Simulation summary

[r2SCAN] Hf2Ti3N4 (space group P-3m1), (10-10) surface, ending in Hf (out of HfTiN) over TiN (out of HfTiN) and TiN2: change in distance of the outermost Hf atoms from the slab midplane on relaxation = -0.13 Å
[r2SCAN with HSE06 band edges] Zr₃N₄ (space group Pnma, orthorhombic), C replacing N, 4c position, (x, y, z) = (0.36, 0.25, 0.48), μi fixed by equilibrium with the crystal's decomposition products: ΔHf (EF = E_VBM + Eg/2) = 2.25 eV
[r2SCAN] (111)-oriented antiperovskite Ti₃InC surface, C termination above Ti₃In and, on the other side, Ti₃In termination above C: average surface energy = 2.43 J/m^2, average isotropic surface stress (positive = tensile) = 1.2 N/m
[r2SCAN+rVV10 with HSE06 band edges] Ba₂CaTe₃ (space group P3̄m1, trigonal), Li replacing Ca (remark: further charges may be stable): no. of unpaired e⁻ (charge 0) = 1, no. of unpaired e⁻ (charge -1) = 0.00
[r2SCAN] ErMoO₄F (space group P2₁/c, monoclinic), hole self-trapping: E_trap = 0.66 eV, energy level above the valence band maximum = 1.73 eV, energy cost of the lattice distortion = 1.07 eV
[r2SCAN with HSE06 band edges] GeNb₂O₆ (space group Cc, monoclinic), W replacing Nb, Wyck. 4a, frac. coords. 0.33 0.26 0.02 (remark: further charges may be stable): no. of unpaired e⁻ (charge +1) = 0.00, no. of unpaired e⁻ (charge 0) = 1
[r2SCAN] NpB2C (space group R-3m): calculated band-gap energy = 0.00 eV
[r2SCAN] (010)-oriented Zr₃NiO surface (space group Cmcm, orthorhombic), half a plane of O termination above Zr: E_surf = 1.55 J/m^2
[r2SCAN with HSE06 band edges] Tb₂S₃ (space group Pnma, orthorhombic), Li at an interstitial site (remark: Its formation energy is below zero at every Fermi level, so either the crystal takes up this defect in bulk, or a competing phase that would limit it isn't listed; 4f levels left out): trap level Et − Ev (+1/0) = 1.30 eV, donor ionization energy (+1/0) = 0.02 eV
[r2SCAN with HSE06 band edges] Mg₃Al₂Si₃O₁₂ garnet, B replacing Si (remark: further charges may be stable): no. of unpaired e⁻ (charge 0) = 1, no. of unpaired e⁻ (charge -1) = 0.00
[r2SCAN] ZrGe1.5Si0.5 (space group Cmcm), random alloy: enthalpy of mixing = 7.9 meV atom⁻¹, interaction parameter Ω = 0.063 eV per shared site, crystal density = 6.63 g/cm3, relative excess volume V^E/V_Vegard = 0.0 %
[HSE06] Mg3ZnO4 (space group Cm), O vacancy, site 2a at 0.3 0 0.3 (remark: further charges may be stable): trap level Et − Ev (+2/+1) = 2.22 eV, trap depth Ec − Et (+2/+1) = 2.10 eV, trap level Et − Ev (+1/0) = 2.32 eV, donor ionization energy (+1/0) = 2.00 eV